Computed values

HSE06 ΔSCF on r2SCAN+rVV10 geometries gives an Al atom (bonded to 2 C, and to F of the surface) of intact adsorbed AlEt3 on F-terminated amorphous Al2O3 (7.2 F nm⁻²) (0.90 nm⁻² coverage) (remark: its lab check passed, but had no case like this; one small patch, and a learned potential made the glass; the surface is metastable, as it has a lower form; partly dissociated, with a bond stretched by over 18%; a bond of the surface opens) an Al 2p3/2 binding energy shift relative to the substrate peak of -0.79 eV.